DFT results

Formula	Symmetry	Case	Functional	E_vac − EF [eV]
Pd13S2(023) slab	P-1	-	RPBE	5.0
Nb4CoSi(101) slab	P4/mcc	no spin	DFT-PBEsol	4.2
ThCd3(21-30) slab	P6_3/mmc	-	DFT (r2SCAN)	4.0
Fe5Co4Ge	C2/m	(201) surface	DFT (r2SCAN)	4.3
ZrVGe(111) slab	P4/nmm	-	DFT (r2SCAN)	4.3
Co2AuTe4(102) slab	C2/m	no spin	r2SCAN+rVV10	4.7
ZrPd2P2(10-12) slab	P-3m1	-	DFT (r2SCAN)	4.6
Pt2B(10-10) slab	P6_3/mmc	-	DFT (r2SCAN)	5.4
Zr2CoAs(20-1) slab	P2_1/m	-	DFT (r2SCAN)	3.7
Ca3Pd2Al9(012) slab	Immm	-	r2SCAN+rVV10	3.5
monoclinic NbTe2	C2/m	(20-1) surface	DFT (r2SCAN)	5.0
LaNi2Al5	Immm	(103) surface, no spin	DFT (r2SCAN)	4.1
Zr9O2N4(10-3) slab	C2/m	-	DFT-PBEsol	3.1
RuIrO4(010) slab	Cmmm	-	DFT (r2SCAN)	6.0
NiRh3	I4/mmm	(112) surface	DFT (r2SCAN)	5.0
LaCo2Ge2	I4/mmm	(116) surface	DFT (r2SCAN)	3.8
CuPSe	Pnma	(010) surface	DFT (r2SCAN)	5.3
antiperovskite Sc3InC(310) slab	Pm-3m	-	r2SCAN+rVV10	3.3
Ta5N6(11-20) slab	P6_3/mcm	-	DFT-PBEsol	3.8
Pd2AgGa	P4/mmm	(110) surface	DFT (r2SCAN)	4.5
Ta2Ga(111) slab	I4/mcm	-	DFT (r2SCAN)	4.3
Nb4Ru(12-35) slab	R-3m	-	DFT (r2SCAN)	3.8
Y2Co3Si5(20-1) slab	C2/c	-	DFT (r2SCAN)	4.0
Sr2Rh2Si(20-1) slab	C2/c	-	DFT (r2SCAN)	2.9